First-principles data

Cd₅Sn₃ (P4/mmm, no. 123) / HSEsol / electronic DOS in a window of about ±0.2 eV centered on the Fermi energy 0.343 states/eV per atom